Computed values

formula & symmetry & method & result \\
\hline
rhombohedral Mn$_2$HfSnO$_6$ & R3 & r2SCAN+U & hull distance 21 meV per atom; density ρ 6.99 g cm⁻³; formation energy E$_f$ calculated with spin–orbit coupling (SOC) -2.537 eV per atom \\
cubic CsWF$_7$ (cesium heptafluorotungstate(VI)) & Pa$\bar{3}$ & r²SCAN & hull distance 0.0 meV per atom; atomization energy per atom 4.67 eV per atom; density ρ 4.97 g cm⁻³; formation energy E$_f$ calculated with spin–orbit coupling (SOC) -3.015 eV per atom \\